Compound & Case & Functional & Remark & ΔBE(In 3d) relative to the In mean in the defect-free film [eV] \\
\hline
InGaZnO$_{4}$ in a low-density amorphous state at 5.53 g/cm³ & In atom (with a share of the trapped electrons; neighbours O at 2.18, 2.20, 2.22 and 2.25 Å; nearest metal In at 2.80 Å; 2.76 Å from the defect) at interstitial H (charge -1; as a hydroxyl; nearest metals Ga at 2.4 Å, In at 2.6 Å, In at 2.8 Å, Ga at 2.8 Å and In at 2.8 Å) & LAK ΔSCF on r2SCAN geometries & not checked against measurements; a learned potential made the glass; the structure isn't a minimum in HSE06; metals trap two of the electrons, and in HSE06 such forms are almost never as stable as charge +1; includes a lasting rearrangement of the glass; without the cell's charged background, about 0.2 eV higher per unit of positive charge & 0.06 \\